Computed values

formula; space group; system; functional; remark; result
Ba2SrTi3O9; Pmm2; +3% shear strain between [100] and [001]; PBE; doubtful: the cells may differ in a second way, such as a distortion that only some of them made, so their differences needn't come from the stated change; "mh* (harmonic average over directions) 1.288 m0; energy difference ΔE with respect to the unstrained lattice 2.213 meV/atom; shear stress τ 2.358 GPa"
GaBN2; P-62m; at 1 GPa; r²SCAN+rVV10; -; mh* (harmonic average over directions) 1.163 m0
double perovskite TiLa2MgO6; -; +1.6% uniaxial strain along [100], other dimensions held; PBEsol; doubtful; mh* (harmonic average over directions) 1.143 m0
SnSi3O8; C2; on the lattice of GeSi3O8; LAK; doubtful; mh* (harmonic average over directions) 3.760 m0